Calculated properties

Ta2WMo (Fm-3m); HSE06 hybrid DFT; lowest ω_opt(Γ) (< 0 if imaginary): 173.5 cm^-1